First-principles data

crystal; space group; case; method; result
GaAs; F-43m; Ga vacancy at the As core of the 30° Shockley partial, Burgers vector 1/6⟨112⟩, line along ⟨110⟩, glide plane (111), core structure: glide set, with its core atoms paired along the line, one defect per 16.0 Å of line; r²SCAN; "separation between the most favourable binding site and the centre of the dislocation core in charge state -2 2.3 Å; excess Voronoi cell volume in the defect-free core at its preferred segregation site (charge state -2) 8.0 %"
hexagonal AlN; P6_3mc; Al vacancy at the pure-edge threading dislocation with b = a, Burgers vector 1/3⟨11-20⟩, line along [0001], glide plane (1-100), core structure: 4 ring, one defect per 10.0 Å of line; r²SCAN; "separation between the most favourable binding site and the centre of the dislocation core in charge state -1 1.9 Å; excess Voronoi cell volume in the defect-free core at its preferred segregation site (charge state -1) -0.8 %"
cubic Ge; Fd-3m; V_Ge at a 30° Shockley partial, Burgers vector 1/6⟨112⟩, line along ⟨110⟩, glide plane (111), core structure: glide set, with its core atoms paired along the line, one defect per 16.1 Å of line; r²SCAN; "separation between the most favourable binding site and the centre of the dislocation core in charge state -1 2.1 Å; excess Voronoi cell volume in the defect-free core at its preferred segregation site (charge state -1) 8.5 %"
hexagonal Ti; P6_3/mmc; Ti vacancy at the prismatic ⟨a⟩ edge dislocation, 1/3⟨11-20⟩(1-100) slip system, line direction ξ = [0001], 1 defect per 9.2 Å of line length; GGA-PBEsol; "core-centre distance of the minimum-energy site 1.4 Å; excess Voronoi volume of the lowest-energy site, evaluated in the undecorated dislocation core -4.4 %"